First-principles data

| Formula | Theory | Remark | 0 K thermochemical threshold energy [eV] |
|---|---|---|---|
| gas-phase dissociative ionization e⁻ + BMeEt → BMe + C2H5⁺ + 2 e⁻ | ωB97M-V//ωB97X-D3(BJ) | not checked against measurements | 10.95 |
| the gas-phase dissociative ionization e⁻ + TaEtCl2 → TaEtCl⁺ (rearranged) + Cl + 2 e⁻ | r2SCAN-D4//ωB97X-D3(BJ) | not checked against measurements; a ground state's spin is unsure | 11.66 |
| the gas-phase dissociative electron attachment e⁻ + InBr3(PMe3) → InBr3⁻ + PMe3 | r2SCAN-D4//ωB97X-D3(BJ) | not checked against measurements | -1.06 |
| gas-phase ion-pair formation e⁻ + phenol → C6H5O⁺ (SMILES Oc1[c]cccc1) + H⁻ + e⁻ | r2SCAN-D4//ωB97X-D3(BJ) | not checked against measurements | 12.24 |